Calculated properties

Sc2In2S(11-20) surface (R-3m), 5.2 Å thick by PBEsol → surface energy per unit area 1.02 J/m²
CaNbRh2(110) surface (P4/mmm), 11.1 Å thick by rVV10 → surface energy per unit area 1.45 J/m²
MgLa3Pt2AuIn2(110) surface (Amm2), 8.0 Å thick by HSE06 (remark: doubtful: it includes the strain energy of another functional's geometry) → surface energy per unit area 1.06 J/m²
ScAuIn(11-20) surface (P-6m2), 4.7 Å thick by MACE-MPA-0 (machine-learned potential) → surface energy per unit area 0.82 J/m²